Calculated properties

monoclinic ScAl7N8 in Cm, platinum replacing scandium (Pt_{Sc}), atomically ordered alloy / DFT (r2SCAN) / Q_Bader(Pt), q = -3: -0.67 e
tetragonal PbTiO3 in P4mm, interstitial Pt / DFT (r2SCAN) (remark: this charge state isn't settled) / Q_Bader(Pt), q = +4: 0.93 e